Computed values

gaseous SiF3(NH2)⁻, doublet, anion of: aminotrifluorosilane / ωB97X-D3(BJ) (remark: the ion is at best metastable) / largest F–Si–N bond angle 110 degrees